Calculations on a copper substitutional on lanthanum in hexagonal lanthanum sesquioxide (charge +2, spin 1, about C1 symmetry, nucleus: O with 3 La at 2.28 to 2.36 Å, 3.23 Å from the atom with the most spin) with r²SCAN on HSE06 geometries (remark: a lower, rearranged state exists; in a test radical the isotropic part was over 25% off the all-electron value) yield a ¹⁷O Fermi contact term of -6.59 MHz and an anisotropic ¹⁷O hyperfine coupling constant b (A∥ = a + 2b) of -5.98 MHz.
Calculations on the complex formed by a niobium substitutional on zirconium and a chlorine substitutional on oxygen in monoclinic zirconium(IV) oxide (charge +1, spin 1/2, on the O site with 3 Zr at a mean 2.09 Å, about C1 symmetry, nucleus: O with 1 Nb at 2.03 Å and 3 Zr at 2.16 to 2.29 Å, 2.03 Å from the atom with the most spin) with DD-PBE0 on HSE06 geometries yield a ¹⁷O Fermi contact term of -1.26 MHz, an anisotropic ¹⁷O hyperfine coupling constant b (A∥ = a + 2b) of -8.09 MHz, an electric quadrupole interaction constant eQV_zz/h of O-17 of -1.01 MHz and a site spin magnetisation (Voronoi-cell integration) of 0.057 electrons.
Calculations on the complex formed by a titanium substitutional on hafnium and a phosphorus substitutional on silicon in hafnon (hafnium(IV) silicate) (charge -2, spin 1/2, about C1 symmetry, nucleus: O with 1 P at 1.56 Å and 1 Hf at 2.07 Å, 2.75 Å from the atom with the most spin) with PBEsol on HSE06 geometries yield a ¹⁷O Fermi contact term of -14.3 MHz, an anisotropic ¹⁷O hyperfine coupling constant b (A∥ = a + 2b) of -2.41 MHz, an electric quadrupole interaction constant eQV_zz/h of O-17 of -5.28 MHz and a site spin magnetisation (Voronoi-cell integration) of 0.020 electrons.
With DFT-HSE06, we obtain for the ruthenium interstitial in α-aluminum(III) oxide (charge -1, spin 1/2, about C1 symmetry, nucleus: O with 3 Al at 1.83 to 1.93 Å and 1 Ru at 2.25 Å, 2.25 Å from the atom with the most spin) (remark: this charge is never the stable one) a ¹⁷O Fermi contact term of -58.5 MHz, an anisotropic ¹⁷O hyperfine coupling constant b (A∥ = a + 2b) of -13.3 MHz, an electric quadrupole interaction constant eQV_zz/h of O-17 of 1.88 MHz, a η$_{Q}$ of 0.56, a site spin magnetisation (Voronoi-cell integration) of 0.076 electrons and a net s-electron spin within the atom's projector augmented-wave sphere of 0.007 electrons.
Calculations on the complex formed by a sulfur substitutional on oxygen and an aluminum substitutional on silicon in α-quartz silicon(IV) oxide (charge +2, spin 1/2, about C1 symmetry, nucleus: O with 2 Si at 1.62 to 1.63 Å, 2.85 Å from the atom with the most spin) with PBEsol on HSE06 geometries yield a ¹⁷O Fermi contact term of -11.6 MHz, an anisotropic ¹⁷O hyperfine coupling constant b (A∥ = a + 2b) of -5.33 MHz, an electric quadrupole interaction constant eQV_zz/h of O-17 of -4.89 MHz and a site spin magnetisation (Voronoi-cell integration) of 0.037 electrons.
With r²SCAN on HSE06 geometries, we obtain for the complex formed by a magnesium substitutional on indium and an aluminum substitutional on indium in cubic diindium trioxide (charge 0, spin 1/2, on the In site with 6 O at a mean 2.18 Å and the In site with 6 O at a mean 2.19 Å, about C1 symmetry, nucleus: O with 1 Al at 1.93 Å, 2 In at 2.25 to 2.26 Å and 1 Mg at 2.28 Å, 2.54 Å from the atom with the most spin) (remark: a lower, rearranged state exists; in a test radical the isotropic part was over 25% off the all-electron value) a ¹⁷O Fermi contact term of -30.1 MHz and an anisotropic ¹⁷O hyperfine coupling constant b (A∥ = a + 2b) of -28.5 MHz.
With DD-PBE0 on HSE06 geometries, we obtain for the complex formed by a titanium substitutional on hafnium and a lanthanum substitutional on zirconium in hafnium zirconate (HfZrO$_{4}$) (Pc) (polar orthorhombic phase, Hf and Zr in alternate (001) planes, charge 0, spin 1/2, about C1 symmetry, nucleus: O with 1 Ti at 1.92 Å, 1 O at 2.13 Å, 1 Zr at 2.13 Å and 1 La at 2.39 Å, 2.13 Å from the atom with the most spin) (remark: a lower, rearranged state exists) a ¹⁷O Fermi contact term of -52.2 MHz, an anisotropic ¹⁷O hyperfine coupling constant b (A∥ = a + 2b) of -65.4 MHz, an electric quadrupole interaction constant eQV_zz/h of O-17 of -6.31 MHz and a site spin magnetisation (Voronoi-cell integration) of 0.401 electrons.
With PBEsol on HSE06 geometries, we obtain for the complex formed by a silicon substitutional on hafnium and an indium substitutional on hafnium in baddeleyite-type hafnium(IV) oxide (charge 0, spin 1/2, about C1 symmetry, nucleus: O with 1 Si at 1.73 Å and 1 Hf at 2.22 Å, with the most spin) (remark: a lower, rearranged state exists) a ¹⁷O Fermi contact term of -45.6 MHz, an anisotropic ¹⁷O hyperfine coupling constant b (A∥ = a + 2b) of -72.7 MHz, an electric quadrupole interaction constant eQV_zz/h of O-17 of 7.54 MHz and a site spin magnetisation (Voronoi-cell integration) of 0.460 electrons.